Simulation summary

We ran r2SCAN on diamond-cubic germanium (at p = 1 GPa) and found that its lattice parameter a is 5.649 Å, its D_calc is 5.352 g cm⁻³, its average distance from each atom to its closest neighbor is 2.446 Å, its shortest bond length from Ge to its first coordination sphere is 2.446 Å, its distance from Ge to its farthest first-shell neighbor is 2.446 Å and its relative volume change is -1.345 %. Measurements on Ge (diamond cubic, Fd-3m) at ambient pressure find a density of 5.35 g/cm³ (given as specific gravity). Measurements on Ge (α, cF8, Fd-3m) at ambient pressure find a = 5.657 Å (298 K). We ran r2SCAN+D3(BJ) on TaSc2LiO6 in R3 (ε_biax = +0.75% in the (0001) plane) and found that its elastic strain energy is 1.311 meV/atom and its average in-plane normal stress (+ tensile, − compressive) is 2.444 GPa. We ran r2SCAN on Zr2Na4Se3S3 in Cm and found that its formation energy from the elements is -1.55 eV per atom. When MgPtCu4 in F-43m is calculated with PET-OMAD-S (machine-learned potential) (remark: without LO-TO splitting), the highest optical phonon frequency at Γ is 366 cm-1. We ran WC on VCsSSe2 in P-1 and found that its theoretical band gap is 0.00 eV. We ran r2SCAN on AgBiOSe in P4/nmm and found that its lowest zone-center optical phonon frequency (negative if imaginary) is 20.73 cm-1. When ZrCa6Se8 in Fm-3m is calculated with HSE06, the theoretical smallest direct gap is 2.568 eV. We ran PET-OMat-S (machine-learned potential) on AgKO2 in C2/c (ε_biax = +0.5% in the (001) plane) and found that its atomic volume is 21.0 Å³/atom.